{"formula": "NbSnS2Se2", "sg": "P-3m1, No. 164", "case": "+2.4% biaxial strain in (0001), no Poisson relaxation", "xc": "HSE06+D3(BJ)", "remark": "without LO-TO splitting", "ω_max(Γ) [cm⁻¹]": 366}